{"formula": "L12 NiAu3", "xc": "EAM (force field)", "incompressibility [GPa]": 164}